Computed values

Formula; Space group; Method; Formation energy per atom [eV/atom]
AgPCO; #11; r²SCAN+D3(BJ); -0.14